K2CeF6 [P-62m] | PBEsol | polycrystalline shear modulus in the Voigt-Reuss-Hill approximation 20.58 GPa | isotropic Young's modulus in the Voigt–Reuss–Hill (VRH) scheme 53.95 GPa | elastic stiffness constant C11 74.49 GPa | elastic stiffness constant C12 37.49 GPa | elastic stiffness constant C13 21.81 GPa
Pd6ScSb [P4/mmm, tetragonal] | SevenNet-l3i5 (machine-learned potential) | polycrystalline shear modulus in the Voigt-Reuss-Hill approximation 41.66 GPa | isotropic Young's modulus in the Voigt–Reuss–Hill (VRH) scheme 114.8 GPa | elastic stiffness constant C11 236.9 GPa | elastic stiffness constant C12 97.85 GPa | elastic stiffness constant C13 132.3 GPa | elastic stiffness constant C33 204.2 GPa
AgCu5 [P2/m] | MACE-MPA-0 (machine-learned potential) | polycrystalline shear modulus in the Voigt-Reuss-Hill approximation 40.86 GPa | isotropic Young's modulus in the Voigt–Reuss–Hill (VRH) scheme 110.2 GPa | Poisson's ratio from the Hill-averaged bulk and shear moduli 0.348 | speed of sound (longitudinal, polycrystalline) 4.425 km s⁻¹ | shear sound speed (polycrystalline) 2.134 km s⁻¹ | Debye characteristic temperature from elastic data 302.7 K
AlPtLi2 [F-43m, cubic] | PET-OMat-S (machine-learned potential) | polycrystalline shear modulus in the Voigt-Reuss-Hill approximation 37.13 GPa | isotropic Young's modulus in the Voigt–Reuss–Hill (VRH) scheme 97.04 GPa | elastic stiffness constant C11 109.4 GPa | elastic stiffness constant C12 70.85 GPa | elastic stiffness constant C44 57.49 GPa | Poisson's ratio from the Hill-averaged bulk and shear moduli 0.307
Sn3Ge3Pb2 [R3m] | PET-MAD-S 1.6 (machine-learned potential) | polycrystalline shear modulus in the Voigt-Reuss-Hill approximation 19.49 GPa | isotropic Young's modulus in the Voigt–Reuss–Hill (VRH) scheme 51.06 GPa | elastic stiffness constant C11 75.06 GPa | elastic stiffness constant C12 32.53 GPa | elastic stiffness constant C13 27.23 GPa | elastic stiffness constant C33 78.99 GPa
Co4V3TaGe4 [Cm, monoclinic] | MACE-MPA-0 (machine-learned potential) | polycrystalline shear modulus in the Voigt-Reuss-Hill approximation 68.20 GPa | isotropic Young's modulus in the Voigt–Reuss–Hill (VRH) scheme 183.4 GPa | maximum phonon frequency at Γ (simulation cell) 311.9 cm^-1 | relative energy vs. Pm ordering 3.945 meV per atom | Poisson's ratio from the Hill-averaged bulk and shear moduli 0.345 | speed of sound (longitudinal, polycrystalline) 5.668 km s⁻¹
In2Si2S5O [Cm] | SevenNet-l3i5 (machine-learned potential) | polycrystalline shear modulus in the Voigt-Reuss-Hill approximation 24.67 GPa | isotropic Young's modulus in the Voigt–Reuss–Hill (VRH) scheme 63.40 GPa | Poisson's ratio from the Hill-averaged bulk and shear moduli 0.285 | speed of sound (longitudinal, polycrystalline) 4.735 km s⁻¹ | shear sound speed (polycrystalline) 2.596 km s⁻¹ | Debye characteristic temperature from elastic data 312.5 K
Al4Co3Ni [P4/mmm, tetragonal] | PET-OMat-S (machine-learned potential) | polycrystalline shear modulus in the Voigt-Reuss-Hill approximation 79.32 GPa | isotropic Young's modulus in the Voigt–Reuss–Hill (VRH) scheme 205.9 GPa | elastic stiffness constant C11 234.3 GPa | elastic stiffness constant C12 125.8 GPa | elastic stiffness constant C13 151.4 GPa | elastic stiffness constant C33 200.2 GPa
Al3FeZr2 [P63/mmc, hexagonal] | MACE-MPA-0 (machine-learned potential) (remark: not the ground state) | polycrystalline shear modulus in the Voigt-Reuss-Hill approximation 63.58 GPa | isotropic Young's modulus in the Voigt–Reuss–Hill (VRH) scheme 163.0 GPa | elastic stiffness constant C11 200.0 GPa | elastic stiffness constant C12 95.18 GPa | elastic stiffness constant C13 79.81 GPa | elastic stiffness constant C33 211.0 GPa
SnZnCa2 [Fm-3m, cubic] | AM05 | polycrystalline shear modulus in the Voigt-Reuss-Hill approximation 28.85 GPa | isotropic Young's modulus in the Voigt–Reuss–Hill (VRH) scheme 69.23 GPa | elastic stiffness constant C11 65.58 GPa | elastic stiffness constant C12 24.85 GPa | elastic stiffness constant C44 36.44 GPa | Poisson's ratio from the Hill-averaged bulk and shear moduli 0.200
ZrCoGe2 [P4/nmm] | MACE-MPA-0 (machine-learned potential) | polycrystalline shear modulus in the Voigt-Reuss-Hill approximation 78.17 GPa | isotropic Young's modulus in the Voigt–Reuss–Hill (VRH) scheme 195.8 GPa | elastic stiffness constant C11 219.6 GPa | elastic stiffness constant C12 86.62 GPa | elastic stiffness constant C13 100.6 GPa | elastic stiffness constant C33 176.1 GPa
SnAg2CaSSe3 [P1, triclinic] | MACE-MPA-0 (machine-learned potential) | polycrystalline shear modulus in the Voigt-Reuss-Hill approximation 8.98 GPa | isotropic Young's modulus in the Voigt–Reuss–Hill (VRH) scheme 23.91 GPa | Poisson's ratio from the Hill-averaged bulk and shear moduli 0.331 | speed of sound (longitudinal, polycrystalline) 2.668 km s⁻¹ | shear sound speed (polycrystalline) 1.342 km s⁻¹ | Debye characteristic temperature from elastic data 149.8 K
Hg2Cd2S3Te [Cm] | Stillinger-Weber (force field) | polycrystalline shear modulus in the Voigt-Reuss-Hill approximation 26.24 GPa | isotropic Young's modulus in the Voigt–Reuss–Hill (VRH) scheme 68.49 GPa | Poisson's ratio from the Hill-averaged bulk and shear moduli 0.305 | speed of sound (longitudinal, polycrystalline) 3.780 km s⁻¹ | shear sound speed (polycrystalline) 2.002 km s⁻¹ | Debye characteristic temperature from elastic data 222.2 K
SnCuNiPd [Pmmm, orthorhombic] | MACE-MPA-0 (machine-learned potential) | polycrystalline shear modulus in the Voigt-Reuss-Hill approximation 54.57 GPa | isotropic Young's modulus in the Voigt–Reuss–Hill (VRH) scheme 144.3 GPa | Poisson's ratio from the Hill-averaged bulk and shear moduli 0.323 | speed of sound (longitudinal, polycrystalline) 4.585 km s⁻¹ | shear sound speed (polycrystalline) 2.346 km s⁻¹ | Debye characteristic temperature from elastic data 320.6 K
InOsHf2 [P4/mmm, tetragonal], at the lattice parameters of Hf2FeIn | PET-OMat-S (machine-learned potential) | polycrystalline shear modulus in the Voigt-Reuss-Hill approximation 51.72 GPa | isotropic Young's modulus in the Voigt–Reuss–Hill (VRH) scheme 139.6 GPa | elastic stiffness constant C11 274.5 GPa | elastic stiffness constant C12 95.84 GPa | elastic stiffness constant C13 123.2 GPa | elastic stiffness constant C33 179.2 GPa
Pt3CaSi2 [P6/mmm, hexagonal], at the lattice parameters of CaNi3Si2 | SevenNet-l3i5 (machine-learned potential) | polycrystalline shear modulus in the Voigt-Reuss-Hill approximation 108.6 GPa | isotropic Young's modulus in the Voigt–Reuss–Hill (VRH) scheme 294.9 GPa | elastic stiffness constant C11 516.4 GPa | elastic stiffness constant C12 279.8 GPa | elastic stiffness constant C13 259.4 GPa | elastic stiffness constant C33 474.5 GPa
RhSi2 [Fm-3m] | PET-MAD-S 1.6 (machine-learned potential) | polycrystalline shear modulus in the Voigt-Reuss-Hill approximation 5.21 GPa | isotropic Young's modulus in the Voigt–Reuss–Hill (VRH) scheme 15.45 GPa | elastic stiffness constant C11 158.3 GPa | elastic stiffness constant C12 157.1 GPa | elastic stiffness constant C44 14.39 GPa | Poisson's ratio from the Hill-averaged bulk and shear moduli 0.484
Ni8RhTi2 [C2/m, monoclinic] | MACE-MPA-0 (machine-learned potential) | polycrystalline shear modulus in the Voigt-Reuss-Hill approximation 79.97 GPa | isotropic Young's modulus in the Voigt–Reuss–Hill (VRH) scheme 209.6 GPa | Poisson's ratio from the Hill-averaged bulk and shear moduli 0.310 | speed of sound (longitudinal, polycrystalline) 5.874 km s⁻¹ | shear sound speed (polycrystalline) 3.080 km s⁻¹ | Debye characteristic temperature from elastic data 448.4 K
Nb2MoIr [P4/mmm] | PET-MAD-S 1.6 (machine-learned potential) | polycrystalline shear modulus in the Voigt-Reuss-Hill approximation 64.40 GPa | isotropic Young's modulus in the Voigt–Reuss–Hill (VRH) scheme 173.4 GPa | elastic stiffness constant C11 274.9 GPa | elastic stiffness constant C12 163.5 GPa | elastic stiffness constant C13 133.2 GPa | elastic stiffness constant C33 280.8 GPa
SnIn2Cu6Sb [P-6m2, hexagonal] | PET-OMat-S (machine-learned potential) | polycrystalline shear modulus in the Voigt-Reuss-Hill approximation 16.38 GPa | isotropic Young's modulus in the Voigt–Reuss–Hill (VRH) scheme 46.02 GPa | elastic stiffness constant C11 109.8 GPa | elastic stiffness constant C12 92.18 GPa | elastic stiffness constant C13 45.65 GPa | elastic stiffness constant C33 138.2 GPa
chromium diarsenide [P-6m2, hexagonal] | vdW-DF | polycrystalline shear modulus in the Voigt-Reuss-Hill approximation 39.42 GPa | isotropic Young's modulus in the Voigt–Reuss–Hill (VRH) scheme 100.7 GPa | elastic stiffness constant C11 109.1 GPa | elastic stiffness constant C12 55.17 GPa | elastic stiffness constant C13 36.74 GPa | elastic stiffness constant C33 221.2 GPa
carbonyl sulfide [R3m, rhombohedral] | MACE-MPA-0+D3(BJ) (machine-learned potential) | polycrystalline shear modulus in the Voigt-Reuss-Hill approximation 2.93 GPa | isotropic Young's modulus in the Voigt–Reuss–Hill (VRH) scheme 7.83 GPa | elastic stiffness constant C11 11.21 GPa | elastic stiffness constant C12 6.55 GPa | elastic stiffness constant C13 2.28 GPa | elastic stiffness constant C33 29.85 GPa
Ni3Pt4Co3Mn2 [P2/m, monoclinic] | MACE-MPA-0 (machine-learned potential) | polycrystalline shear modulus in the Voigt-Reuss-Hill approximation 92.74 GPa | isotropic Young's modulus in the Voigt–Reuss–Hill (VRH) scheme 240.5 GPa | Poisson's ratio from the Hill-averaged bulk and shear moduli 0.297 | speed of sound (longitudinal, polycrystalline) 4.949 km s⁻¹ | shear sound speed (polycrystalline) 2.660 km s⁻¹ | Debye characteristic temperature from elastic data 374.9 K
ZnHgSSe [R3m, rhombohedral] | PBEsol | polycrystalline shear modulus in the Voigt-Reuss-Hill approximation 20.05 GPa | isotropic Young's modulus in the Voigt–Reuss–Hill (VRH) scheme 54.09 GPa | elastic stiffness constant C11 84.99 GPa | elastic stiffness constant C12 41.29 GPa | elastic stiffness constant C13 44.22 GPa | elastic stiffness constant C33 114.1 GPa
HgMgTe2 [Amm2, orthorhombic] | SevenNet-0 (machine-learned potential) | polycrystalline shear modulus in the Voigt-Reuss-Hill approximation 10.99 GPa | isotropic Young's modulus in the Voigt–Reuss–Hill (VRH) scheme 29.89 GPa | maximum phonon frequency at Γ (simulation cell) 253.4 cm^-1 | relative energy vs. I-42d ordering -9.077 meV per atom | Poisson's ratio from the Hill-averaged bulk and shear moduli 0.359 | speed of sound (longitudinal, polycrystalline) 2.995 km s⁻¹
Cu2Mg2Ba3Sb4 [P-3m1, trigonal] | vdW-DF3-opt2 | polycrystalline shear modulus in the Voigt-Reuss-Hill approximation 29.17 GPa | isotropic Young's modulus in the Voigt–Reuss–Hill (VRH) scheme 71.74 GPa | elastic stiffness constant C11 87.81 GPa | elastic stiffness constant C12 27.92 GPa | elastic stiffness constant C13 24.95 GPa
Sc4AlC2Pb [P-6m2, hexagonal] | PET-OMAD-S (machine-learned potential) | polycrystalline shear modulus in the Voigt-Reuss-Hill approximation 48.04 GPa | isotropic Young's modulus in the Voigt–Reuss–Hill (VRH) scheme 119.9 GPa | elastic stiffness constant C11 162.6 GPa | elastic stiffness constant C12 52.43 GPa | elastic stiffness constant C13 34.50 GPa | elastic stiffness constant C33 147.9 GPa
InHO [P-1] | r2SCAN+D3(BJ) | polycrystalline shear modulus in the Voigt-Reuss-Hill approximation 15.00 GPa | isotropic Young's modulus in the Voigt–Reuss–Hill (VRH) scheme 39.23 GPa | Poisson's ratio from the Hill-averaged bulk and shear moduli 0.307
InAlCu2O4 [R-3m, rhombohedral] | SevenNet-l3i5 (machine-learned potential) | polycrystalline shear modulus in the Voigt-Reuss-Hill approximation 46.82 GPa | isotropic Young's modulus in the Voigt–Reuss–Hill (VRH) scheme 126.9 GPa | elastic stiffness constant C11 184.4 GPa | elastic stiffness constant C12 93.30 GPa | elastic stiffness constant C13 104.1 GPa | elastic stiffness constant C33 442.2 GPa
Mn12Ge5 [R32, rhombohedral] | PET-OMat-S (machine-learned potential) | polycrystalline shear modulus in the Voigt-Reuss-Hill approximation 52.71 GPa | isotropic Young's modulus in the Voigt–Reuss–Hill (VRH) scheme 131.9 GPa | elastic stiffness constant C11 201.5 GPa | elastic stiffness constant C12 84.53 GPa | elastic stiffness constant C13 44.45 GPa | elastic stiffness constant C33 105.3 GPa
CuTiB [Cmcm, orthorhombic] | PET-OMat-S (machine-learned potential) | polycrystalline shear modulus in the Voigt-Reuss-Hill approximation 130.7 GPa | isotropic Young's modulus in the Voigt–Reuss–Hill (VRH) scheme 315.4 GPa | energy difference ΔE with respect to the P-3m1 phase -143.6 meV per atom | Poisson's ratio from the Hill-averaged bulk and shear moduli 0.207 | speed of sound (longitudinal, polycrystalline) 7.570 km s⁻¹ | shear sound speed (polycrystalline) 4.602 km s⁻¹
NbTaLa2N4O2 [Pm, monoclinic] | PBEsol | polycrystalline shear modulus in the Voigt-Reuss-Hill approximation 90.34 GPa | isotropic Young's modulus in the Voigt–Reuss–Hill (VRH) scheme 231.3 GPa | Poisson's ratio from the Hill-averaged bulk and shear moduli 0.281 | speed of sound (longitudinal, polycrystalline) 6.046 km s⁻¹ | shear sound speed (polycrystalline) 3.340 km s⁻¹